Simulation summary

bare TiN(100), reaction Ru(EtCp)2 → C14H17Ru* + H* (by C-H scission, on the surface's metal atoms; Ru(EtCp)2 = bis(ethylcyclopentadienyl)ruthenium) at a full inhibitor layer of N,N-dimethylaniline (bound by PhNMe2 → C8H10N* + ½ H2; 2.2 per nm²), 1.78 nm² cell, gas at 10 Pa by transition-state theory on optB88-vdW//r2SCAN+rVV10 (remark: not checked against measurements; a higher saddle may lie on the way; its electronic state is in doubt; with estimated vibrations) → Arrhenius activation energy E_a with the adsorbed state as initial state, T = 250 °C 3.04 eV, log10 of the surface reaction rate constant relative to the adsorbed state, k in s⁻¹, T = 250 °C -15.8
H-terminated Si(001)-(2×1) except at the reaction site, reaction GeCl4(g) → GeCl3* + Cl* (dissociative adsorption; GeCl3 goes to the Ge atom and Cl to the Si atom) at the two atoms of one dimer (bare Si and bare Ge), in-plane supercell area 2.36 nm² by HSE06-D3(BJ)//r2SCAN+rVV10 (remark: not checked against measurements) → adsorption energy prior to reaction, negative for binding -0.59 eV, overall reaction energy, from the separated reactants to the product -3.29 eV